monoclinic HfO2 (P21/c), vacancy of Hf, net spin 1 μB at charge -3 and 0 μB at charge -4 | HSE06 (remark: one charge is never the lowest (negative U); such energies were too low in their lab check) | E_em for electron capture at q = -3 (vertical, if radiative): 2.15 eV | optical ionization energy (vertical) for electron detrapping from charge -4: 5.07 eV
α-quartz SiO2 (P3221), interstitial O, net spin 1 μB at charge -1 and 0 μB at charge -2, in a metastable form at charge -2 | HISS (remark: such values missed their lab check) | E_em for electron capture at q = -1 (vertical, if radiative): 1.31 eV | optical ionization energy (vertical) for electron detrapping from charge -2: 5.61 eV | vertical emission energy for radiative capture of a hole by the defect in charge state -2: 3.37 eV | vertical optical transition energy for hole ionization at q = -1: 7.66 eV
monoclinic Ga2O3, point defect Mn_Ga, at the Ga site with 6 O neighbors (average distance 2.00 Å), spin moment 3 μB in the +1 charge state and 4 μB in the 0 charge state | DD-r²SCAN (remark: the host also self-traps holes; such values missed their lab check) | vertical emission energy for radiative capture of a hole by the defect in charge state 0: 1.21 eV | vertical optical transition energy for hole ionization at q = +1: 3.90 eV
monoclinic ZrO2 (P21/c), point defect V_O, on O bonded to 4 Zr at 2.21 Å on average, magnetization 1 μB per cell at charge +1 and 0 μB per cell at charge 0, not the lowest-energy form at charge +1 | DD-r²SCAN (remark: the host also self-traps holes; such values missed their lab check) | vertical emission energy for radiative capture of a hole by the defect in charge state 0: 3.19 eV | vertical optical transition energy for hole ionization at q = +1: 5.00 eV
N2 O1 Si2 (Cmc21), point defect V_O, net spin moment: 0 μB for charge 0, 1 μB for charge -1 | DD-r²SCAN (remark: such values missed their lab check) | E_em for electron capture at q = 0 (vertical, if radiative): 0.34 eV | optical ionization energy (vertical) for electron detrapping from charge -1: 2.55 eV | vertical emission energy for radiative capture of a hole by the defect in charge state -1: 5.50 eV | vertical optical transition energy for hole ionization at q = 0: 7.71 eV
Ga1 N1, point defect Co_Ga, net spin moment: 5 μB for charge +1, 4 μB for charge 0 | HSE06 (remark: such energies were too low in their lab check) | E_em for electron capture at q = +1 (vertical, if radiative): 2.71 eV | vertical optical transition energy for hole ionization at q = +1: 0.51 eV
α-Al2O3, point defect C_i, M_tot = 0 μ_B at q = +4, M_tot = 1 μ_B at q = +3, metastable state at q = +4 | r²SCAN (remark: the same atoms are lower as another defect; an unsure charge correction; such energies were too low in their lab check) | E_em for electron capture at q = +4 (vertical, if radiative): 3.87 eV | vertical optical transition energy for hole ionization at q = +4: 3.28 eV
Si, Se_Si-Se_Si associate, net spin moment: 0 μB for charge +2, 1 μB for charge +1 | DD-r²SCAN (remark: such values missed their lab check) | E_em for electron capture at q = +2 (vertical, if radiative): 0.44 eV | optical ionization energy (vertical) for electron detrapping from charge +1: 0.49 eV | vertical emission energy for radiative capture of a hole by the defect in charge state +1: 0.66 eV | vertical optical transition energy for hole ionization at q = +2: 0.71 eV
β-Si3N4, point defect V_N, at the N site with 3 Si neighbors (average distance 1.73 Å), spin moment 0 μB in the +3 charge state and 1 μB in the +2 charge state | HSE06 (remark: one charge is never the lowest (negative U); such energies were too low in their lab check) | E_em for electron capture at q = +3 (vertical, if radiative): 2.64 eV | vertical optical transition energy for hole ionization at q = +3: 3.12 eV
4H-SiC, point defect W_Si, at a cubic (k) Si lattice site, total spin moment 1 μB in the +1 charge state and 2 μB in the 0 charge state | r²SCAN (remark: such energies were too low in their lab check) | E_em for electron capture at q = +1 (vertical, if radiative): 0.98 eV | optical ionization energy (vertical) for electron detrapping from charge 0: 1.58 eV | vertical emission energy for radiative capture of a hole by the defect in charge state 0: 1.02 eV | vertical optical transition energy for hole ionization at q = +1: 1.63 eV
ordered Hf0.5Zr0.5O2 (Pc), point defect Co_Hf, net spin moment: 4 μB for charge -1, 3 μB for charge -2 | r²SCAN (remark: the host also self-traps holes; such energies were too low in their lab check) | vertical emission energy for radiative capture of a hole by the defect in charge state -2: 0.77 eV | vertical optical transition energy for hole ionization at q = -1: 2.64 eV
Al1 N1, point defect C_N, net spin moment: 0 μB for charge +3, 1 μB for charge +2 | HISS (remark: one charge is never the lowest (negative U); a lower electronic state was found; the spin is unsure; such values missed their lab check) | E_em for electron capture at q = +3 (vertical, if radiative): 4.14 eV | vertical optical transition energy for hole ionization at q = +3: 2.48 eV